orthorhombic Zn$_3$CTe in Pmmm by PBEsol (remark: doubtful: it includes the strain energy of another functional's geometry) → ΔH$_f$ 0.38 eV per atom